DFT results

* U2Sb3As (space group P-4m2): DFT-r2SCAN density ρ 9.57 g/cm³, formation energy with respect to competing phases 103 meV per atom, cohesive energy per atom 4.15 eV atom⁻¹, D(EF) 0.53 per eV per atom
* CsIr2Pt2Ga4 (space group P4/mmm): r²SCAN+rVV10 density ρ 11.00 g/cm³, formation energy with respect to competing phases 174 meV per atom, cohesive energy per atom 4.81 eV atom⁻¹, D(EF) 0.18 per eV per atom
* Cs2NaCaF5 (space group Imma): DFT-r2SCAN density ρ 3.89 g/cm³, formation energy with respect to competing phases 48 meV per atom, cohesive energy per atom 4.32 eV atom⁻¹
* SrOs2B2 (space group Fddd): DFT-PBEsol density ρ 10.72 g/cm³, D(EF) 0.64 per eV per atom
* YPb2 (space group Cmcm): DFT-PBE density ρ 9.59 g/cm³, formation energy with respect to competing phases -23 meV per atom, cohesive energy per atom 3.75 eV atom⁻¹, D(EF) 0.57 per eV per atom
* NiV3S6 (space group P-1): DFT-r2SCAN density ρ 4.01 g/cm³, formation energy with respect to competing phases 36 meV per atom, cohesive energy per atom 4.65 eV atom⁻¹, D(EF) 0.42 per eV per atom
* RhThTe (space group P4/nmm): r²SCAN+rVV10 density ρ 10.03 g/cm³, cohesive energy per atom 5.93 eV atom⁻¹, D(EF) 0.369 per eV per atom
* CuAlSnSe4 (space group I-4): r²SCAN+rVV10 density ρ 5.07 g/cm³, formation energy with respect to competing phases 11 meV per atom, cohesive energy per atom 3.76 eV atom⁻¹
* Pd6Tl2H (space group Fm-3m): DFT-r2SCAN density ρ 12.94 g/cm³, cohesive energy per atom 3.71 eV atom⁻¹, D(EF) 0.502 per eV per atom
* YThP2 (space group R-3m): DFT-r2SCAN density ρ 6.60 g/cm³, formation energy with respect to competing phases 6 meV per atom, cohesive energy per atom 6.02 eV atom⁻¹, D(EF) 0.35 per eV per atom
* K2BaPo2 (space group P-3m1): r²SCAN+rVV10 density ρ 4.61 g/cm³, formation energy with respect to competing phases 48 meV per atom, cohesive energy per atom 3.13 eV atom⁻¹
* half-Heusler LiGaSi: r²SCAN+rVV10 density ρ 3.49 g/cm³, formation energy with respect to competing phases 12 meV per atom, cohesive energy per atom 3.39 eV atom⁻¹
* RbNi2As2 (space group I4/mmm): DFT-r2SCAN density ρ 5.46 g/cm³, cohesive energy per atom 3.60 eV atom⁻¹, D(EF) 0.50 per eV per atom
* LiGaGe (space group F-43m): r²SCAN+rVV10 density ρ 4.76 g/cm³, formation energy with respect to competing phases -83 meV per atom, cohesive energy per atom 3.23 eV atom⁻¹; vs lab value: LiGaGe (hexagonal, P63mc): density 4.84 g/cm³ (from lattice constants)
* double perovskite Cs2NaScBr6 (space group Fm-3m): DFT-r2SCAN density ρ 3.95 g/cm³, formation energy with respect to competing phases -12 meV per atom, cohesive energy per atom 3.48 eV atom⁻¹
* YRhSi (space group Pnma): DFT-r2SCAN density ρ 6.77 g/cm³, formation energy with respect to competing phases -8 meV per atom, cohesive energy per atom 5.85 eV atom⁻¹, D(EF) 0.42 per eV per atom